substrate-free HfO2 film with a thickness of 6 cation layers, cut parallel to the (010) plane of the polar Pca21 crystal, polar axis c, 2×1 cell, bare, doped with 1 La for Hf and 1 interstitial H per 53 Å² cell, dopants in the outermost cation layer at the face with the higher vacuum level before doping | r²SCAN+rVV10 (remark: this method missed its lab check) | E_seg(La) relative to mid-slab sites (negative if the segregated site is preferred): -2.139 eV per La
a free-standing (001) film of 6 cation layers cut from monoclinic (P21/c) ZrO2, 2×1 cell, bare, doped with 1 La for Zr and 1 interstitial H per 54 Å² cell, dopants in the outermost cation layer | r²SCAN on r²SCAN+rVV10 geometries (remark: the same calculation in r2SCAN+rVV10 missed its lab check) | E_seg(La) relative to mid-slab sites (negative if the segregated site is preferred): -2.196 eV per La
freestanding (111)-oriented monoclinic Hf0.5Zr0.5O2 (P21/c) thin film with a thickness of 6 cation layers, Hf and Zr in alternate planes, bare, doped with 1 La for Hf and 1 interstitial H per 49 Å² cell, dopants in the outermost cation layer | PBEsol on r²SCAN+rVV10 geometries (remark: the same calculation in r2SCAN+rVV10 missed its lab check) | E_seg(La) relative to mid-slab sites (negative if the segregated site is preferred): -2.496 eV per La